Computed values

Within r²SCAN+rVV10, (NH₄)₂Cu₂P₆O₁₈·8H₂O [P1̄, triclinic] is found to have a magnetisation of 0.043 T.
Eu₂InSbO₇ [Imma, orthorhombic] was studied in r²SCAN, where its magnetisation equals 0.96 T.
Within r²SCAN+U, RbPuBrCl₃ [C2/m, monoclinic] is found to have a magnetisation of 0.30 T.
Sc₂NiPd₅ [Pbam, orthorhombic] was studied in r²SCAN, where its magnetisation equals 0.065 T and its spin polarisation at Fermi level equals -54 %.
TiVWCo₉ [R3m, rhombohedral] was studied in r²SCAN, where its magnetisation equals 0.50 T and its spin polarisation at Fermi level equals -87 %.
Within r²SCAN+rVV10, C₂₀H₂₂MnN₁₂O₄ [P1̄, triclinic] is found to have a magnetisation of 0.11 T.
LiAgUBr6 [Pnn2] was studied in r²SCAN+U, where its magnetisation equals 0.086 T.
V₂CrRh [P4/mmm, tetragonal] was studied in r²SCAN, where its magnetisation equals 0.24 T and its spin polarisation at Fermi level equals 79 %.
K₃Na₂IrO₆ [C2/m, monoclinic] was studied in r²SCAN, where its magnetisation equals 0.14 T and its spin polarisation at Fermi level equals 100 %.
Within r²SCAN, La₅NiPb₃ [P6₃/mcm, hexagonal] is found to have a magnetisation of 0.030 T and a spin polarisation at Fermi level of 42 %.
V₃NiRu₄ [I4/mmm, tetragonal] was studied in r²SCAN, where its magnetisation equals 0.065 T and its spin polarisation at Fermi level equals -70 %.
YIrSi [P4/nmm, tetragonal] was studied in r²SCAN, where its magnetisation equals 0.045 T and its spin polarisation at Fermi level equals 17 %.